First-principles data

Formula & Space group & Theory & Result \\
\hline
C5H9NO6S & P-1 & r2SCAN+rVV10 & C 2p orbital occupancy per atom 2.2; C 2p-band center vs. VBM (occupied states) -5.84 eV; H 1s orbital occupancy per atom 0.5; H 1s-band center vs. VBM (occupied states) -6.56 eV; O 2p orbital occupancy per atom 4.7; O 2p-band center vs. VBM (occupied states) -3.78 eV \\
K2RuO3(OH)2 & P212121 & DFT-r2SCAN & K 3p orbital occupancy per atom 6.0; K 3p-band center vs. VBM (occupied states) -12.19 eV; Ru 4d orbital occupancy per atom 5.4; Ru 4d-band center vs. VBM (occupied states) -4.84 eV; O 2p orbital occupancy per atom 4.9; O 2p-band center vs. VBM (occupied states) -3.11 eV \\
MnAsO2At & P21/m & DFT-r2SCAN & Mn 3d orbital occupancy per atom 5.2; Mn 3d-band center vs. VBM (occupied states) -3.14 eV; As 4s orbital occupancy per atom 1.5; As 4s-band center vs. VBM (occupied states) -8.89 eV; As 4p orbital occupancy per atom 1.7; As 4p-band center vs. VBM (occupied states) -5.49 eV \\
Sr2Ca2Ni3C5 & C2/m & DFT-r2SCAN & Ni 3d orbital occupancy per atom 8.8; Ni 3d-band center vs. EF (occupied states) -2.12 eV; C 2p orbital occupancy per atom 3.5; C 2p-band center vs. EF (occupied states) -4.86 eV \\
cubic Pt3Sb2S2 & #199 & DFT-r2SCAN & S 3p orbital occupancy per atom 4.4; S 3p-band center vs. EF (occupied states) -4.42 eV \\
tetragonal Cu5SiSb & #123 & DFT-r2SCAN & Sb 5p orbital occupancy per atom 4.1; Sb 5p-band center vs. EF (occupied states) -4.35 eV \\
Mg6In12Sn & R-3m & DFT-r2SCAN & Sn 5p orbital occupancy per atom 3.3; Sn 5p-band center vs. EF (occupied states) -2.62 eV \\
tetragonal Pd4Pt5Ge4 & #87 & DFT-r2SCAN & Ge 4p orbital occupancy per atom 2.7; Ge 4p-band center vs. EF (occupied states) -5.04 eV \\